First-principles data

At the one-shot HSE06 on r2SCAN+rVV10 orbitals and geometries level, an unsupported (100) nanosheet comprising 6 cationic layers of m-ZrO2 (P21/c) (3 H2O adsorbed on each surface per 28 Å² cell) (remark: the same calculation in r2SCAN+rVV10 missed its lab check) shows a surface energy (mean of both faces, relative to the crystal and free H2O at 0 K) of -0.24 J/m² and an adsorption energy per H2O relative to the bare film (negative if favorable) of -1.076 eV. At the r2SCAN ΔSCF on r2SCAN+rVV10 geometries level, a C atom (bonded to H, C and N; one of 2 alike) of intact adsorbed imidazole on Si(100)-(2×1), with one Cl on each dimer atom (coverage 0.85 per nm²) (remark: not checked against measurements; a bond of the surface opens; less sure, as electrons probably drifted into a level that the hole pulls down) shows a core-level C 1s binding-energy shift (relative to C bonded to H, C and N in gaseous imidazole, 1.37 and 1.37 Å from its heavy neighbours) of 0.95 eV and a final-state (screening) part of the C 1s shift (relative to C bonded to H, C and N in gaseous imidazole, 1.37 and 1.37 Å from its heavy neighbours) of -1.89 eV. At the r2SCAN ΔSCF level, an O atom (of a hydroxyl; neighbours Zn at 1.97 Å (which has 4 O), In at 2.11 Å (5 O); H at 0.967 Å; 0.97 Å from the defect) at interstitial H (charge +1; as a hydroxyl; nearest metals Zn at 2.5 Å, In at 2.6 Å, Ga at 2.6 Å, In at 3.3 Å and Ga at 3.4 Å) in amorphous In-Ga-Zn-O (In:Ga:Zn = 4:2:3) (remark: a learned potential made the glass; includes a lasting rearrangement of the glass; without the cell's charged background, about 0.2 eV higher per unit of positive charge) shows an O 1s core-level shift (CLS) from the mean O binding energy in the pristine film of 1.31 eV. According to HISS, a Si dangling bond (backed by two O and one Si) with added H near the interface of SiO2 on Si(111) (1.4 Å into the amorphous SiO2 from interface 1) (remark: one site in one model; a lower structure may be missing; the same calculation in HSE06 missed its lab check) has an energy of passivation with H2 molecules as the source or sink of atoms (E_F midway between the Si VBM and CBM, negative if exothermic) of -1.53 eV. At the DFT-r2SCAN level, N on O's site in amorphous In-Ga-Zn oxide (In:Ga:Zn = 1:4:1) (at an O site originally bonded to Ga at 1.81 Å, Ga at 1.87 Å, Zn at 1.94 Å) (remark: a learned potential made the glass; not checked against measurements, and a related check on crystals missed; a single hole may be bound too weakly; one site in one model) shows an effective correlation energy U of 0.43 eV. At the LAK on r2SCAN geometries level, an O atom (bonded to 4 In at 2.12 to 2.29 Å) in amorphous InZnO_x (In/Zn = 5/1) (defect-free, melt-quenched sample 1) (remark: such values missed their lab check; a learned potential made the glass) shows a ¹⁷O quadrupole coupling C_Q (eQV_zz/h) of 2.00 MHz. At the DLPNO-CCSD(T)/CBS//B3LYP-D4 plus ωB97M-V/SMD solvation level, the aqueous cleavage of the Ga-O bond of [Ga(H2O)5-OH2]³⁺ by water (3 further explicit waters, in pure water, water exchange) (remark: this method missed its lab check; continuum solvation is poor at so high a charge) shows a G_rel of the reactant complex (RC) at 25 °C, with the infinitely separated reactants set to zero of -37.6 kJ mol⁻¹, a Gibbs energy of activation Δ‡G from separated reactants (gallium–oxygen bond cleavage, T = 25 °C) of 11.6 kJ mol⁻¹ and a Gibbs free energy of the product complex relative to the separated reactants at 25 °C of -33.0 kJ mol⁻¹. At the transition-state theory on r2SCAN+rVV10 level, the reaction La-O + H2O → La-OH + H-O of one molecule with one La-O bond in amorphous La2Si2O7 network (one reaction site selected for a low transition state, bond length 2.75 Å, 8 O on the attacked La, 1 Si and 2 La on the leaving O, angles to that bond at O of 92° and 98°) (remark: not checked against measurements; a learned potential made the glass; other bonds change too; may be several orders of magnitude too high; the search is unsure in glasses with a metal; rough, as the saddle's unstable mode wasn't resolved; the attacked bond doesn't fully break; the product is barely a minimum; no tunnelling or back reaction) shows a common logarithm of the rate constant in s⁻¹ at T = 25 °C, given a molecule neighboring the bond of 11.9 and a log10(r/s⁻¹) for the per-bond rate r at 25 °C and an equilibrium gas pressure of 1 bar of 11.9. According to r2SCAN+rVV10, HfCl4 on a free-standing MoS2 monolayer (not dissociated, surface concentration 0.72E14 cm-2) has an E_def(surface) of 0.00 eV, an E(adsorbate in adsorbed geometry) − E(relaxed free adsorbate) of 0.01 eV, an adsorbate-surface interaction energy E_int at the adsorbed geometry of -0.45 eV, a ΔE_c,nl on adsorption (nonlocal dispersion term) of -0.34 eV, an adsorption ΔZPE of 0.01 eV and a maximum adsorbate vibrational wavenumber (harmonic approximation) of 396 cm⁻¹. At the r2SCAN on r2SCAN+rVV10 geometries level, an O atom (bonded to H and C) of gaseous 1-dimethylamino-2-propanol (Hdmap) (gas phase, single molecule) shows a Bader charge on O in the ground state of -1.19 e and a net Bader charge of the core-ionized oxygen atom, core-hole charge included of -0.71 e. At the DFT-r2SCAN level, a stack of amorphous HfO2 and amorphous SiO2 between TiN(001) electrodes with 1.7 more O per nm² (interface 1 (with the amorphous HfO2)) (remark: one small model of the interface; the same calculation in HSE06 failed its lab check) shows an electron Schottky barrier height at the metal/oxide interface of 1.10 eV. At the ωB97X-D3(BJ) level, gaseous OsH4⁻ (doublet, anion of: osmium tetrahydride) shows a zero-point energy correction of 0.637 eV, a lowest harmonic wavenumber ν̃_min of 96 cm⁻¹ and a maximum harmonic vibrational wavenumber of 2118 cm⁻¹.